Computed values

Li4SnO4 (Cmcm) / GGA-PBEsol / formation energy: -1.9 eV per atom
yttrium oxide YO2 (C2/m, monoclinic) / HSE / formation energy: -3.1 eV per atom
MgO6Si2Sn (C2/c, monoclinic) / HSE / formation energy: -2.5 eV per atom
Sc5SbSe4 (Immm) / BEEF-vdW (remark: doubtful: it includes the strain energy of another functional's geometry) / formation energy: -1.4 eV per atom